First-principles data

crystal	system	functional	remark	(+/−) level's depth below the conduction band minimum [eV]
N on O's site in amorphous InGaZnO4 (cooled at 3 K/ps)	mean over sites	HSE06	a learned potential made the glass; not checked against measurements, and a related check on crystals missed; the RPA puts such levels lower in energy	0.94